DFT results

Crystal; Space group; Theory; Result
WFeRuZn intermetallic; F-43m, No. 216; r2SCAN; "mean Bader charge (W) 0.51 e; mean Bader charge (Fe) 0.06 e; mean Bader charge (Ru) -0.77 e; mean Bader charge (Zn) 0.19 e"
Y2K2Sb2S9; Pba2, No. 32; r2SCAN; "nearest neighbours (S–S) 2.12 Å; nearest neighbours (Sb–S) 2.48 Å; nearest neighbours (Y–S) 2.76 Å; nearest neighbours (K–S) 3.20 Å"